vacuum-separated HfO2 (101) slab containing 6 cation planes and constructed from the tetragonal structure (space group P42/nmc), indexed on a 3.6 × 3.6 × 5.2 Å cell, with 2 H2O taken up on each face, doped with 2 N for O and 1 O vacancy per 45 Å² cell, dopants in the middle layers
functional: LDA on r2SCAN+rVV10 geometries
remark: not checked against measurements; sensitive to the arrangement of H; its sign can depend on which middle layer the dopants took
doping-induced change in the vacuum-level step (face with the higher undoped vacuum level minus face with the lower): 0.44 eV

interstitial C atom close to the interface between Al2O3 and 4H-SiC(0001), 0.7 Å into the amorphous Al2O3 from interface 1, the Si face, (0001), of 4H-SiC against Al2O3, bonded to 1 C + 3 Si at charge +2, bonded to 4 Si at charge -2
functional: HSE06
remark: one site in one model; includes a wider rearrangement of the stack; the defect moves or rebonds away from this site; not converged with the cell's size; this method missed its lab check
disproportionation energy U_eff for 2 D^q → D^(q+1) + D^(q−1), q = -1: -1.10 eV

a-GaZnO (Ga:Zn = 5:1), Ga atom (bonded to 4 O; 3.62 Å from the defect) at an O vacancy (charge +2; the missing O was bonded to 2 Ga and 1 Zn; nearest metals Ga at 1.8 Å, Zn at 2.4 Å, Ga at 2.5 Å, Ga at 3.2 Å and Ga at 3.5 Å)
functional: r²SCAN
remark: not checked against measurements; a learned potential made the glass; without the cell's charged background, about 0.2 eV higher per unit of positive charge; with the core hole its sign may differ
initial-state ΔBE(Ga 1s) vs. the Ga mean in the defect-free film: 0.47 eV
Ga 1s binding energy shift in the initial-state approximation, relative to the same atom without the defect: 0.24 eV

the reaction Ir(cod)(Cp)* → Ir(cyclo[CCH2CH2CHCHCH2CH2CH])(Cp)* + H* on Ir(211) precovered with 7.7 CO per nm², 1.82 nm² cell, cod: 1,5-cyclooctadiene
functional: harmonic transition-state theory on optB88-vdW//rev-vdW-DF2
remark: the same calculation in rev-vdW-DF2 missed its lab check on clean surfaces' barriers; may be too fast, as any rise to the separated fragments isn't counted
200 °C forward rate constant, log10(k/s⁻¹): 7.0
300 °C forward rate constant, log10(k/s⁻¹): 8.1
400 °C forward rate constant, log10(k/s⁻¹): 8.8

ordered Ga0.875Al0.125As [F-43m], fluorine-for-arsenic substitution, ordered alloy, 16e Wyckoff site, mixed Al1Ga3 coordination shell, average bond length 2.45 Å
functional: r2SCAN with HSE06 band edges
zero-phonon transition energy for electron capture by the q = +2 defect: 0.74 eV
reorganisation energy λ for electron capture by a centre of charge +2: 0.26 eV
classical activation energy for non-radiative electron capture by a centre of charge +2: 0.22 eV

CdTe (F-43m) with Cu on 6.25% of the Cd sites (9.0×10²⁰ cm⁻³), periodic array of neutral dopants, at the undoped r2SCAN+rVV10 lattice, no spin-orbit coupling
functional: HSE06 on r2SCAN geometries
remark: not checked against measurements
root-mean-square matrix element for hole scattering by dopants, multiplied by the cell volume, at wavevector transfer 0.68 Å⁻¹ and 0.19 eV from the band edge: 120 eV Å³

rhombohedral perovskite lanthanum aluminate, complex of a hafnium-for-aluminum substitution and a silicon-for-aluminum substitution, defect charge +2, C1 point symmetry
functional: HSE06 at r2SCAN's lattice
mean separation of the defect's silicon atom from 6 neighbouring oxygen atoms: 1.805 angstrom

HfZrO4 [Pc], Sc on Hf's site next to a vacancy of O, on the O site with 2 Hf + 1 Zr neighbours at a mean 2.11 Å, net spin 0 μB at charge +1 and 1 μB at charge 0
functional: r²SCAN
generalised configuration coordinate offset ΔQ between the +1 and 0 charge states: 2.77 amu^½ Å
maximum ionic displacement between the +1 and 0 charge states: 0.20 angstrom

clean Al(100) surface after addition of 25.1 F/nm², recoil ejection of F from the surface, outermost surface F, 2-fold coordinated to Al, kicked straight out along the normal, lateral cell area 1.27 nm², 0 K
functional: r²SCAN
remark: this method missed its lab check on differences between elements' cohesive energies
energy cost of removing a neutral fluorine atom with all atomic positions fixed: 7.92 eV

the reaction Al(CH3)2ClF* → Al(CH3)2Cl* + F* on Al-terminated D023-ZrAl3(110)
functional: harmonic transition-state theory on RPBE//rev-vdW-DF2
200 °C forward rate constant, log10(k/s⁻¹): 1.2
300 °C forward rate constant, log10(k/s⁻¹): 3.3
400 °C forward rate constant, log10(k/s⁻¹): 4.7
log10 of the site-normalized backward rate constant in s⁻¹ at unit coverages, 300 °C: 6.8

AlN (wurtzite), Ga content 8.33% and Lu content 8.33% of cation sites, zero pressure, single Al40Ga4Lu4N48 SQS realization, uniform (no nucleation or domain walls) switching through the layered hexagonal structure
functional: r²SCAN
remark: the same calculation in r2SCAN+rVV10 missed its lab check; real films switch at far lower fields
forward-switching intrinsic Ec, from the steepest gradient of the energy–polarization path: 31.8 MV/cm
theoretical intrinsic coercivity from the steepest slope of the polarization-reversal path, backward: 31.3 MV/cm

the reaction TiCpCl2* → TiCl2* + (Cp)* on Si/Ti-terminated Ti5Si3(0001)
functional: rev-vdW-DF2
remark: this method missed its lab check; the program warned about an electronic state; an adsorbate's ring lies on the surface, and has nearly left its metal
activation energy from the adsorbed reactant: 0.66 eV

divanadium nitride (V2N) [P-31m], vacancy-assisted platinum migration, substituting for V, as a complex with a vacant V site
functional: optB86b-vdW on r2SCAN geometries
remark: not checked against measurements
binding energy of the solute–vacancy pair (positive values mean binding): 0.54 eV

magnesium aluminate (MgAl2O4) [Fd-3m], spinel structure, sheared along [1-10] on (111), with the other stress components free to relax
functional: r²SCAN
volume strain εV under 21% applied shear strain: -1.7 %
volume strain εV under 24.5% applied shear strain: -2.2 %

4H-silicon carbide, complex of an arsenic-for-silicon substitution and hydrogen at an interstitial site, at the h site of Si, total magnetic moment 0 μ_B for q = +2 and 1 μ_B for q = +1, metastable configuration for q = +1
functional: HISS + one-dimensional multiphonon theory with HSE06 coupling
remark: one charge is never the lowest (negative U); the pair isn't bound at some charges; one vibration describes it poorly; from an extrapolated curve; near or past the s-wave limit, so it only shows fast capture; such values missed their lab check badly, and real capture can be far faster
direct nonradiative multiphonon electron capture cross section at room temperature, initial charge state +2: 9.8e-14 cm²

NiSi2 [Fm-3m], O trapped at a vacancy of Ni, O next to 2 Si, including the vacancy's formation, O taken from H2O with release of H2, removed Ni referred to the pure element
functional: PBEsol on rescaled r2SCAN geometries
remark: not checked against measurements
solution energy without ZPE correction: 3.00 eV
dissolution energy with r2SCAN zero-point correction: 2.80 eV

Ca_i in amorphous La2Si2O7, defect charge 0, energetically preferred site of each cell, arithmetic mean over cells
functional: DD-PBE0 on r2SCAN geometries
remark: not checked against measurements; a learned potential made the glass
E_sol vs. isolated Ca atom: -2.55 eV

CaF2 (bulk) [Fm-3m], etch reaction CaF2(s) + pyridine(g) → CaF2(py)(g) (py = pyridine)
functional: HSE06-D3(BJ)//r2SCAN+rVV10
remark: only r2SCAN+rVV10 has a lab check's verdict
ΔE_rxn per atom removed (overall reaction): 3.45 eV

H adatom on bare AlN(10-10)
functional: transition-state theory on PBEsol with r2SCAN+rVV10's prefactor
remark: the same calculation in r2SCAN+rVV10 missed its lab check on barriers; the prefactor is assumed, and may be tenfold off
site-to-site jump frequency per path along the second-easiest direction at 25 °C: 2.6e-14 s⁻¹
site-to-site jump frequency per path along the second-easiest direction at 100 °C: 6.6e-09 s⁻¹
site-to-site jump frequency per path along the second-easiest direction at 250 °C: 0.010 s⁻¹
site-to-site jump frequency per path along the second-easiest direction at 400 °C: 29 s⁻¹

fluorinated β-Ga2O3(010), θ(F) = 11.6 nm⁻², ligand transfer F* + CH3OH → OCH3* + HF, which hands OCH3 to a top Ga atom (originally bonded to 3 F and 2 O), periodic surface cell, 1.37 nm² in area
functional: HSE06-D3(BJ)//r2SCAN+rVV10
remark: r2SCAN+rVV10 missed its lab check on barriers; the surface is metastable, as it has a lower form
Ea from the adsorbed state: 1.18 eV
energy of the transition state relative to the isolated reactants: -0.52 eV
activation energy of the reverse reaction, measured from the adsorbed products: 0.79 eV
effective barrier including desorption, defined as the largest rise from any state to a later state: 1.48 eV

hexagonal lanthanum oxide [P-3m1], complex of an aluminum-for-lanthanum substitution and an yttrium-for-lanthanum substitution, charge -1, spin 1/2, about Cs symmetry, nucleus: La with 7 O at 2.37 to 2.82 Å, 5.21 Å from the atom with the most spin
functional: r2SCAN on HSE06 geometries
spin-up minus spin-down electron count in the atom's Voronoi cell: 0.063 electrons

gas-phase ion-pair formation e⁻ + NiCpF → NiCp⁺ + F⁻ + e⁻
functional: CCSD(T)//ωB97X-D3(BJ)
remark: not checked against measurements
reaction threshold energy from thermochemistry at 0 K: 8.82 eV

Si2N2O [Cmc21], Co on Si's site, charge -1, spin 2, about C1 symmetry, nucleus: Si with 1 O at 1.63 Å and 3 N at 1.68 to 1.73 Å, 3.01 Å from the atom with the most spin
functional: r2SCAN on HSE06 geometries
spin-up minus spin-down electron count in the atom's Voronoi cell: 0.010 electrons

hydroxylated bixbyite In2O3(111) substrate with 3.4 × 10¹⁴ bridging OH groups/cm², surface In atom (bonded to 4 O, and to 2 F of the adsorbate; 1.7 Å below the adsorbate-free surface's top heavy atom) beside reacted MoF6 (split into F5MoO (with O from the slab, on In) and F (on In)), adsorbed at a surface density of 0.56 × 10¹⁴ per cm²
functional: r2SCAN+rVV10
remark: other products may be lower
minimum In–O bond length: 2.07 angstrom
longest In–O bond: 2.20 angstrom
smallest r(In–F) to the adsorbed species: 2.11 angstrom
longest In–F bond length to the adsorbate: 2.28 angstrom

h-boron nitride [P6_3/mmc], nitrogen-on-boron antisite, total magnetic moment 0 μB for q = +2 and 1 μB for q = +1
functional: r²SCAN
remark: one charge would lose its carrier to a band
generalised configuration coordinate offset ΔQ between the +2 and +1 charge states: 0.42 amu^½ Å
maximum ionic displacement between the +2 and +1 charge states: 0.04 angstrom

zinc-blende CdTe [F-43m], Bi on Cd's site, in the growth that favours it most, with chemical potentials relative to the elements of 0 eV for Bi and -0.59 eV for Cd
functional: r2SCAN+rVV10 with HSE06 band edges
remark: not checked against measurements
E_f(q = +1, EF = E_VBM): 0.06 eV
E_f(q = -1, EF = E_VBM): 3.27 eV
defect formation energy with EF halfway between the VBM and CBM: 0.84 eV

4H-SiC (space group P6₃mc) in which Mg replaces 6.25% of the Si atoms (3.0×10²¹ cm⁻³), uncharged dopants in a regular array, each on a quasi-cubic site next to 4 carbon atoms, r2SCAN lattice as before doping, 3m symmetry at the dopant, SOC ignored
functional: LAK on r2SCAN geometries
remark: not checked against measurements; another form is close in energy, and other methods may prefer it; the valence band edge is ill-defined
doping-induced shift of the lowest level of the split valence band edge (majority spin): -0.279 eV
weight of the valence band maximum (VBM) state in its lowest split level, majority spin: 32 %
ΔE_VBM (doped − undoped, 2nd-lowest sublevel, maj. spin): 0.108 eV
VBM spectral weight in the second lowest of its split levels (majority spin): 63 %

amorphous indium gallium zinc oxide with an atomic ratio of In:Ga:Zn = 1:2:1, Ga atom (bonded to 5 O; 3.33 Å from the defect) at an O vacancy holding two H (charge +2; as one H on metal and a hydroxyl; the missing O was bonded to 2 In, 1 Ga and 1 Zn; nearest metals Zn at 2.0 Å, In at 2.2 Å, In at 2.3 Å, Ga at 2.5 Å and In at 3.4 Å)
functional: HSE06 on r2SCAN geometries
remark: such values missed their lab check; a learned potential made the glass
C_Q (e²qQ/h) of ⁷¹Ga: 13.6 MHz

gaseous RuI(CO)3, name: tricarbonyliodoruthenium
functional: G0W0@ωB97X-D3(BJ)//ωB97X-D3(BJ)
remark: not checked against measurements
binding energy of occupied level 7, counted from the highest, with levels of like energy grouped: 10.3 eV
binding energy of occupied level 8, counted from the highest, with levels of like energy grouped: 10.6 eV
binding energy of occupied level 9, counted from the highest, with levels of like energy grouped: 11.0 eV
binding energy of occupied level 10, counted from the highest, with levels of like energy grouped: 15.1 eV
binding energy of occupied level 11, counted from the highest, with levels of like energy grouped: 16.3 eV
binding energy of occupied level 12, counted from the highest, with levels of like energy grouped: 17.0 eV

an O vacancy with added 2 H near the interface of monoclinic HfO2(001) on amorphous SiO2, 2.5 Å into the monoclinic HfO2 from interface 1
functional: HSE06
remark: one site in one model; shallow levels aren't counted; the passivant doesn't stay bonded at the defect; its depth differs with its charge
most stable charge state for EF at the valence band maximum of monoclinic HfO2: 4 e
stable charge with the Fermi level at the CBM of monoclinic HfO2: -2 e

AlPt [P2_13], unsupported (100) film with a thickness of 0.73 nm, made, thickness: 6 atomic layers, both terminations: Al/Pt, cut 0.92 Å above the next Al/Pt layer, top-face adsorbate: O (ordered, 4.2 atoms/nm²), T: 300 K, current: in-plane <100> axis of lower conductance
functional: RPBE on rescaled r2SCAN geometries
remark: not checked against measurements
ballistic conductance per unit width: 3.00 G₀/nm
ballistic conductance per unit cross-sectional area: 0.313 ×10¹⁵ S/m²
ballistic conductance per area normalized to the bulk value: 1.35
σ/σ_bulk in the constant relaxation time approximation with τ = τ_bulk: 0.787
ballistic conductance normalized to the clean-film value in the same crystallographic direction: 0.640

diamond cubic Si [Fd-3m], Al on Si's site next to Te on Si's site, net spin 0 μB at charge +1 and 1 μB at charge 0
functional: HSE06
remark: depends on the cell's size; such barriers missed their lab check, and real ones can be far lower
Eb,n (classical, CC diagram, q = +1 before capture): 0.05 eV
ΔEb for e⁻ capture (Marcus), initial charge state +1: 0.02 eV